Calculated properties

At the HSE06 hybrid DFT level, N on S's site in 2H-MoS2 (P63/mmc) (2H polytype, at the measured lattice, charge 0, C3v symmetry, local vibrational mode: the highest of 3) shows a harmonic vibrational frequency of 613 cm^-1.

According to LAK on r2SCAN geometries, an O atom (bonded to 2 In, 1 Ga and 1 Zn at 1.87 to 2.44 Å) in amorphous In-Ga-Zn oxide (In:Ga:Zn = 1:1:2) (defect-free, quenched sample 5) (remark: such values missed their lab check; a learned potential made the glass) has a nuclear quadrupole coupling constant C_Q of ¹⁷O of 4.54 MHz.

According to r2SCAN+rVV10, the reaction SiH3CH3(g) → SiH2CH3* + H* (dissociative adsorption) at two bonded surface atoms (bare Ge and bare Ge) on H-covered Si(110) surface, apart from the reacting sites (1.25 nm² cell) has a ΔZPE‡ (transition state minus adsorbed state) of -0.02 eV, a zero-point energy correction to the transition-state energy relative to the separated reactants of 0.00 eV, a ZPE shift of the initial-state adsorption energy (before reaction) of 0.03 eV and a ΔE_ZPE of the product state, referenced to the separated reactants of 0.05 eV.

According to DFT (PBEsol), the band of the rock of NH2 bonded to Si (one mode per cell) at the reacting site before the step N-HfCl3* + NH3 → N-HfCl2(NH2)* + HCl (earlier: HfCl4 binds at N-H and loses Cl as HCl) on β-Si3N4(0001) (NH2: 6.0 nm⁻², NH: 6.0 nm⁻²) (1.5 nm² cell) (remark: not checked against measurements; less sure, as it couples to atoms that were held; rough, from few k-points) has a per-cell infrared absorption intensity summed over x and y in the surface plane of 210 km/mol.

According to HSE06 + Boltzmann transport with a constant mean free path, BaPd2Sb2 (barium palladium antimonide) (I4/mmm) (r2SCAN structure) (remark: the same calculation in r2SCAN missed its lab check; without dispersion, so weakly bound layers or chains may lie too far apart) has an ordinary Hall coefficient for B ∥ a and ωcτ ≪ 1 at 295 K (RH < 0 for electrons) of 0.955 ×10⁻¹⁰ m³/C, a low-field ordinary Hall coeff. (295 K, B ∥ c, n-type negative) of -0.638 ×10⁻¹⁰ m³/C and a low-field ordinary Hall constant at 295 K, averaged over field directions (positive if hole-like) of 0.424 ×10⁻¹⁰ m³/C.

According to r2SCAN+rVV10, a free-standing ZrO2 slab (parent phase: polar orthorhombic Pca21, orientation: (101), cation layers: 8) (polar axis c, with 1 × (O replaced by N on the positive face and H⁺ added on the negative face) per 37 Å² cell) (remark: not checked against measurements; sensitive to the arrangement of H; the k-mesh can miss a band edge) has an ionisation energy EI on the P+ side of 5.87 eV, an ionization potential of the negatively polarized surface of 5.43 eV, an electron affinity (positive polarization face) of 2.47 eV, an electron affinity E_vac − EC on the side with negative bound polarization charge of 2.03 eV and a theoretical VBM–CBM gap (counting any surface states) of 3.40 eV.

At the harmonic transition-state theory on RPBE//rev-vdW-DF2 level, loss of one H atom from adsorbed AlH2Cl to the surface, forming AlHCl* and H*, on Al-terminated CuAl2(001) (θ phase) shows a lg(k_fwd/s⁻¹) at 200 °C of 10.7, a lg(k_fwd/s⁻¹) at 300 °C of 11.1, a lg(k_fwd/s⁻¹) at 400 °C of 11.4, a 300 °C reverse rate constant per site at unit coverages, log10(k/s⁻¹) of 10.7 and a log10 of the reactive uptake coefficient per gas-surface collision at T = 300 °C of 0.0.

According to r2SCAN meta-GGA, a Ga atom (bonded to 4 O; 2.36 Å from the defect) at an O vacancy holding two H (charge +2; as one H on metal and a hydroxyl; the missing O was bonded to 1 In, 1 Ga and 2 Zn; nearest metals Ga at 1.8 Å, In at 2.1 Å, Zn at 2.4 Å, Zn at 2.5 Å and In at 3.5 Å) in a-InGaZnO4 (cooling rate 270 K/ps) (remark: not checked against measurements; a learned potential made the glass; without the cell's charged background, about 0.2 eV higher per unit of positive charge; with the core hole its sign may differ) has a ΔEB(Ga 1s, initial state) with respect to the pristine-film Ga average of 0.43 eV and an initial-state Ga 1s core-level binding energy shift relative to the same atom in the defect-free structure of 0.47 eV.

According to rev-vdW-DF2, the band of the O-H stretch of OH bonded to Si (2 modes per cell) at the reacting site before the step O-H* + SiHCl3 → O-SiHCl2* + HCl on amorphous SiO2 surface with 4.1 OH groups per nm² (1.5 nm² cell) (remark: such values missed their lab check in r2SCAN+rVV10; one small patch, and a learned potential made the glass) has an intensity-weighted average harmonic wavenumber of 3716 cm^-1.

At the rev-vdW-DF2 level, Li adatom on free-standing monolayer 2H-MoTe2 (remark: a carrier spreads over the cell; not checked against measurements) shows a neutral defect formation energy referenced to bcc Li of 0.15 eV.

According to PBEsol + dilute-defect thermodynamics, Ta on Al's site in Al3Ta (I4/mmm) (site of multiplicity 4 and symmetry -4m2, D022 structure) (remark: not checked against measurements) has an apparent activation energy of defect formation at 300 °C in the perfectly stoichiometric compound of 1.71 eV, an effective formation energy at 300 °C with 0.2 at.% excess Al of 3.44 eV and an effective formation energy at 300 °C with 0.2 at.% excess Ta of 0.42 eV.

At the PBE0-D3(BJ) level, gaseous WF5(NH2) shows a min. d(W-F) (central atom–ligand) of 1.834 angstrom, a maximum centre–ligand W–F bond distance of 1.866 angstrom, a W-N bond length (central atom to ligand) of 1.930 angstrom, an intrinsic atomic orbital charge on the central W of 2.36 e and a q_Bader(W), central atom of 3.43 e.

According to rev-vdW-DF2, the reaction of surface-bound C6H6 with one oxygen adatom to yield an adsorbed CCHCHCHCHCH ring and adsorbed OH on the (110) face of molybdenum has a r(C···H) of the scissile bond in the transition structure of 1.57 angstrom, a H-O separation at the saddle point for the nascent bond of 1.17 angstrom, a transition-state imaginary-mode wavenumber with immobile slab atoms, sign dropped of 1140 cm^-1, a Q_ads^TS (Bader, net) of -1.84 e and a ΔZPE‡ (forward) of -0.12 eV.

At the DFT (PBEsol) level, Ba-substituted polar orthorhombic HfO2 with Ba on 3.12% of cation sites and 1.56% of the O sites vacant to compensate it ((111) film at -3% biaxial strain, one quasi-random Hf31BaO63 cell, single domain, axis 1 the long one and 3 along the polarization as counted from fluorite) (remark: not checked against measurements) shows a piezoelectric stress constant e33 of -2.26 C/m², a piezoelectric stress constant e31 of -1.21 C/m², a piezoelectric stress constant e32 of -1.94 C/m², a piezoelectric stress constant e15 of -0.12 C/m² and a piezoelectric stress constant e24 of 0.70 C/m².

According to PBEsol on r2SCAN+rVV10 geometries, an unsupported (101) nanosheet comprising 6 cationic layers of t-HfO2 (P42/nmc) (indexed on a 3.6 × 3.6 × 5.2 Å cell, bare, doped with 1 Ba for Hf and 1 O vacancy per 45 Å² cell, dopants in the second cation layer) (remark: the same calculation in r2SCAN+rVV10 missed its lab check; the doped film is only metastable; includes the doped film's leaving its phase with the dopants in the middle) has a segregation energy from the film's middle (negative if favorable) of -0.085 eV per Ba.

According to r2SCAN+rVV10, the (100) surface of non-polar orthorhombic (Pbcn) HfO2 (with water at a chemical potential of -1.0 eV from a free molecule's energy at 0 K, lowest termination found) (remark: this method missed its lab check) has a surface energy of 1.05 J/m².

According to RPBE on rescaled r2SCAN geometries, a freestanding nanowire (growth direction [110], diameter 0.49 nm) of intermetallic RuAl (Pm-3m) (6 atoms per repeat, as Al3Ru3) (remark: this method missed its lab check on elements' work functions; partly reconstructed from the ideal cut) has a work function Φ of 4.04 eV.

According to r2SCAN-D4//ωB97X-D3(BJ), the dissociative attachment process e + TaCl4(OH) → Cl + TaCl3(OH)⁻ in the gas phase (remark: not checked against measurements) has a 0 K thermochemical threshold energy of 2.51 eV.

According to LDA on r2SCAN+rVV10 geometries, a wurtzite AlN (11-20) slab model (space group P63mc, 10 cation layers, no substrate) (with 3 HF taken up on each face per 27 Å² cell) (remark: not checked against measurements) has a surface energy (mean of both faces, relative to the crystal and free HF at 0 K) of -2.20 J m-2, an energy above the bulk hexagonal wurtzite phase (P63mc) plus free HF at 0 K of -366.1 meV per cation and an average adsorption energy E_ads per HF molecule, referenced to the clean slab (negative if favourable) of -2.654 eV.

At the r2SCAN-D4//ωB97X-D3(BJ) level, gaseous WF5Cl (name: chloropentafluorotungsten) (remark: not checked against measurements) shows an IE_v of 12.67 eV, an adiabatic ionization potential of 11.62 eV, an E(neutral) − E(anion) with both at the neutral equilibrium geometry of 2.61 eV, an EA (adiabatic) of 3.02 eV and a VDE of the anion of 3.37 eV.

At the HISS level, one added water molecule (whole or as two hydroxyls) in amorphous Ga-Zn oxide (Ga:Zn = 2:1) (at a site beside a void where it rests at charge 0 as two hydroxyls, with O bonded to Ga at 1.87 Å, Zn at 2.12 Å, and O bonded to Ga at 1.92 Å, Zn at 2.05 Å, Zn at 2.16 Å) (remark: a learned potential made the glass; not checked against measurements, and a related check on crystals missed; one site in one model; includes a lasting rearrangement of the glass) shows a total energy of the two-hydroxyl configuration minus that of the molecular configuration of -0.33 eV.

At the r2SCAN (VASP) level, Al on Ga's site at the coherent twin boundary on (111) in GaAs (F-43m) (a rotation twin, charge 0) shows a Bader charge on Al at the site closest to the fault plane of 2.0 e, a minimum Al–As separation for the site nearest the fault plane of 2.455 angstrom, an off-site shift Δr(Al) at the site closest to the fault of 0.00 angstrom, a Q_Bader(Al), far from the fault of 2.0 e, a shortest Al–As bond length far from the fault of 2.454 angstrom and an off-site shift Δr(Al) at a site remote from the fault of 0.00 angstrom.

At the rev-vdW-DF2 on r2SCAN+rVV10 geometries level, the reaction P=O + H2O → P(OH)-OH of one molecule with one P=O bond in amorphous Si28B6P4O75 (BPSG, 3 B : 2 P : 14 Si) (at one 1.45 Å bond picked for a low transition state, with the attacked P bonded to 4 O, and the double bond's O to 1 P) (remark: not checked against measurements; the glass is a bond-switching model; other bonds change too) shows a ΔE(free molecule + empty glass → pre-reaction complex) of 0.09 eV.

According to scalar-relativistic CCSD(T), a pair of neutral Sc and Ta atoms in vacuum (lowest electronic state found, head-on collision, by centre-of-mass energy) (remark: not checked against measurements; lacks spin-orbit coupling, which matters here) has a r_min(E = 3 eV) of 1.706 angstrom, a r_min(E = 10 eV) of 1.527 angstrom, a r_min(E = 30 eV) of 1.323 angstrom and a r_min(E = 100 eV) of 1.064 angstrom.

At the PW6B95-D3(BJ)//ωB97X-D3(BJ) level, the reactant complex of the gas-phase reaction CH3C(O)OH + SiH(NH2)3 → H2 + Si(NH2)3(OC(O)(CH3)) (singlet; second reactant: a molecular model of a hydride on nitride; surface modeled: silicon nitride) (remark: not checked against measurements) shows an enthalpy relative to the separated reactants at 298 K of -40.5 kJ/mol.

At the PBEsol + Landauer transport level, the (9 -1 2)/(0 1 -5) asymmetric GB (θ = 91°) of MoSi2 (C11b) (remark: the same calculation in r2SCAN missed its lab check on pure metals' clean boundaries; sensitive to the cell, as the crystal has few channels) shows an ASR (area-specific resistance) of 18.9 fΩ m², a 1 − T̄ for electrons incident from the (9 -1 2) grain (T̄ = mean transmission probability) of 68.7 %, a 1 − T̄ for electrons incident from the (0 1 -5) grain (T̄ = mean transmission probability) of 75.1 % and a G/A (Landauer) of 0.03804 ×10¹⁵ S/m².

At the r2SCAN meta-GGA level, sulfur at the Σ5 (001) twist grain boundary in face-centered cubic iridium (one solute atom per 0.74 nm²) (remark: only its sign was checked against measurements) shows a change in ideal work of separation per segregant atom, Rice-Wang thermodynamic model, segregant at its most favourable site on either fracture surface (negative if embrittling) of -3.79 eV and a change in work of separation per unit area (solute at its most stable site on either fracture surface) of -0.82 J m-2.

At the r2SCAN+rVV10 level, NH3 on the unhydroxylated clean wz-ZnO(10-10) surface (coverage 0.75 per nm², intact) shows an adsorption-induced deformation energy of the surface of 0.30 eV, a deformation energy of the adsorbate of 0.02 eV, an interaction energy of the deformed adsorbate and surface of -1.78 eV, a nonlocal dispersion component of E_ads of -0.13 eV, a ΔZPE of adsorption of 0.12 eV and a highest harmonic vibrational frequency of the adsorbate of 3579 cm^-1.

At the transition-state theory with Eckart tunneling on ωB97M-V//ωB97X-D3(BJ) level, the gas-phase reaction HfCpCl3 + Si(NH2)(OSiH3)3 → Hf(NH2)Cl3 + Si(OSiH3)3(cyclo[CHCHCHCHCH]) (second reactant: a molecular model of an amino group on oxide; surface modeled: silicon oxynitride) (remark: not checked against measurements; another of the model's groups binds in the highest saddle, which may lie too low) shows a log10(k∞/cm³ molecule⁻¹ s⁻¹) at 100 °C of -33.6, a log10(k∞/cm³ molecule⁻¹ s⁻¹) at 200 °C of -30.5, a log10(k∞/cm³ molecule⁻¹ s⁻¹) at 300 °C of -28.4 and a log10(k∞/cm³ molecule⁻¹ s⁻¹) at 400 °C of -26.9.

At the r2SCAN meta-GGA level, an In atom (neighbours O at 2.09, 2.14, 2.15 and 2.23 Å; nearest metal In at 3.17 Å; 1.87 Å from the defect) with the most spin in its sphere at an O vacancy (charge +1; the missing O was bonded to 3 In; nearest metals In at 1.9 Å, In at 2.0 Å, In at 2.9 Å, In at 3.6 Å and In at 3.7 Å) in In2O3 (amorphous) (remark: a learned potential made the glass; it may ionize in a larger cell; this form is never the stable one in HSE06) shows a s-orbital spin population in the atom's PAW sphere of 0.074 electrons, a p-electron spin moment of the atom within its PAW sphere of 0.048 electrons and a local d spin magnetization in the PAW sphere of 0.006 electrons.

According to LAK on r2SCAN geometries, an O atom (bonded to 1 In and 3 Zn; 3.80 Å from the defect) at an O vacancy holding two H (charge 0; as two H on metals; the missing O was bonded to 4 Zn; nearest metals Zn at 1.9 Å, Zn at 2.0 Å, Zn at 2.1 Å, Zn at 2.1 Å and Zn at 3.7 Å) in amorphous In-Ga-Zn oxide (In:Ga:Zn = 1:1:4) (remark: such values missed their lab check; a learned potential made the glass; includes a lasting rearrangement of the glass) has a nuclear quadrupole coupling constant C_Q of ¹⁷O of -2.84 MHz.

According to HSE06 hybrid DFT, a C interstitial defect in alpha-Al2O3 (charge +1, spin 1/2, about C1 symmetry, nucleus: O with 4 Al at 1.86 to 2.00 Å, 2.4 Å from the atom with the most spin) (remark: this charge is never the stable one) has an isotropic ¹⁷O HFCC of -32.3 MHz, an A_dip(¹⁷O) (A∥ = A_iso + 2A_dip) of -7.97 MHz, a quadrupolar coupling constant χ of oxygen-17 of 2.83 MHz, a quadrupolar asymmetry parameter ηQ of 0.11, a spin-up minus spin-down electron count in the atom's Voronoi cell of 0.050 electrons and a s-orbital spin population in the atom's PAW sphere of 0.004 electrons.